DFT results

- the aqueous cleavage of the Si-O bond of Si(OH)F2-OH by HF2⁻, 3 further explicit waters, etchant at 1 mol/L, associative path: DLPNO-CCSD(T)/CBS//B3LYP-D4 plus ωB97M-V/SMD solvation (remark: this method missed its lab check) complexation free energy at 25 °C (reactant complex minus separated reactants) 3.9 kJ/mol, ΔG of TS1 for Si-F bond formation at 25 °C with respect to the separate reactants 19.0 kJ/mol, ΔG of the first intermediate (adduct) vs. separated reactants at 25 °C -4.1 kJ/mol, relative Gibbs energy of TS2 (Si-O formation and H transfer, 25 °C, separated reactants = 0) 25.0 kJ/mol, Gibbs free energy change from the separated reactants to the second intermediate, an adduct, at 25 °C 21.3 kJ/mol, ΔG‡ for Si-O cleavage with H transfer via TS3 measured from the separated reactants at 25 °C 28.8 kJ/mol
- wet-etch step in which aqueous H2F3⁻ cleaves the Ge-H bond of the Ge cluster model GeH(GeH3)2-H, 3 more waters included explicitly, 1 mol dm⁻³ etchant, proceeds directly with no adduct: ωB97M-V/SMD//B3LYP-D4 (remark: this method missed its lab check) complexation free energy at 25 °C (reactant complex minus separated reactants) 28.9 kJ/mol, ΔG(separated reactants → TS) at 25 °C for Ge–H rupture accompanied by Ge–F formation and H transfer 134.6 kJ/mol, Gibbs free energy of the product complex relative to the separated reactants at 25 °C 19.0 kJ/mol
- GeO2 etching in water (cluster Ge(OH)3-OGe(OH)3, Ge-O bond broken by 2 HF), 3 additional explicit water molecules, 1 M preassociated etchant, associative pathway: r2SCAN-D4/SMD//B3LYP-D4 (remark: this method missed its lab check) complexation free energy at 25 °C (reactant complex minus separated reactants) 7.7 kJ/mol, first transition-state Gibbs energy referenced to infinitely separated reactants (germanium–fluorine bond formation and 2 hydrogen transfers, 25 °C) 20.5 kJ/mol, ΔG of the first intermediate (adduct) vs. separated reactants at 25 °C 4.4 kJ/mol, Gibbs free energy change from the separated reactants to the second intermediate, an adduct, at 25 °C 1.1 kJ/mol, G(TS3, Ge-O breaking) − ΣG(isolated reactants) at 25 °C 16.5 kJ/mol, Gibbs free energy of the product complex relative to the separated reactants at 25 °C -12.8 kJ/mol
- the aqueous oxidation of the Si-H bond of Si(BH3⁻)(SiH3)(OH)-H (a cluster model of silicon with boron) by peracetic acid, 3 further explicit waters, etchant at 1 mol/L, one-step oxidation: PBE0-D3(BJ)/SMD//B3LYP-D4 (remark: this method missed its lab check) complexation free energy at 25 °C (reactant complex minus separated reactants) 16.3 kJ/mol, ΔG‡ relative to separated reactants (Si-O and H-O forming, Si-H and O-O breaking, 25 °C) 80.7 kJ/mol, Gibbs free energy of the product complex relative to the separated reactants at 25 °C -422.9 kJ/mol
- silicon wet-etch step in which aqueous H3PO4 breaks the Si-O bond of the model cluster SiH(SiH3)2-OH, 3 more waters included explicitly, 1 mol dm⁻³ etchant, proceeds directly with no adduct: LC-ωPBE-D3(BJ)/SMD//B3LYP-D4 (remark: this method missed its lab check) complexation free energy at 25 °C (reactant complex minus separated reactants) 28.3 kJ/mol, transition-state free energy relative to infinitely separated reactants at 25 °C (new Si–O bond forms as old Si–O bond breaks, with 3 H transfers) 54.0 kJ/mol, Gibbs free energy of the product complex relative to the separated reactants at 25 °C 10.2 kJ/mol
- the aqueous cleavage of the Si-O bond of Si(OH)-O at a corner of the cage Si4O6, whose other corners bear H (a cluster model of SiO2) by F⁻, 3 further explicit waters, etchant at 1 mol/L, associative path: PBE0-D3(BJ)/SMD//B3LYP-D4 (remark: this method missed its lab check) complexation free energy at 25 °C (reactant complex minus separated reactants) 8.4 kJ/mol, ΔG of TS1 for Si-F bond formation at 25 °C with respect to the separate reactants 38.1 kJ/mol, Gibbs energy of the addition intermediate at 25 °C measured from the isolated reactants 3.3 kJ/mol, Gibbs free energy of TS2 (Si–O bond cleavage) relative to the separated reactants at 25 °C 8.2 kJ/mol, Gibbs free energy of the product complex relative to the separated reactants at 25 °C -54.8 kJ/mol
- the aqueous cleavage of the Si-N bond of Si(OH)3-NHSiH3 (a cluster model of silicon nitride) by water (helped by H2PO4⁻), 3 further explicit waters, etchant at 1 mol/L, associative path: ωB97M-V/C-PCM//B3LYP-D4 (remark: this method missed its lab check) complexation free energy at 25 °C (reactant complex minus separated reactants) 0.3 kJ/mol, ΔG of TS1 for Si-O bond formation at 25 °C with respect to the separate reactants 55.5 kJ/mol, ΔG of the first intermediate (adduct) vs. separated reactants at 25 °C 44.8 kJ/mol, Gibbs free energy change from the separated reactants to the second intermediate, an adduct, at 25 °C 23.6 kJ/mol, G(TS3, Si-N breaking) − ΣG(isolated reactants) at 25 °C 28.3 kJ/mol, Gibbs free energy of the product complex relative to the separated reactants at 25 °C -20.4 kJ/mol
- cleavage of the Si–H bond in the Si(OSiH3)(SiH3)2–H cluster model of native silicon oxide by HF2⁻ in aqueous solution, 1 M etchant, 3 more waters treated explicitly, associative channel: ωB97M-V/C-PCM//B3LYP-D4 (remark: this method missed its lab check) complexation free energy at 25 °C (reactant complex minus separated reactants) 41.0 kJ/mol, Gibbs energy of the addition intermediate at 25 °C measured from the isolated reactants 37.6 kJ/mol, Gibbs energy of the second transition state relative to the separated reactants (Si-F forms, Si-H breaks and H transfer, 25 °C) 72.1 kJ/mol, Gibbs free energy of the product complex relative to the separated reactants at 25 °C -72.7 kJ/mol